Crystal, Space group, System, Functional, Remark, Highest Γ-point phonon frequency [cm-1]
NiPtGeSi, Pmm2, under an applied pressure of 2.5 GPa, SOGGA, without LO-TO splitting, 401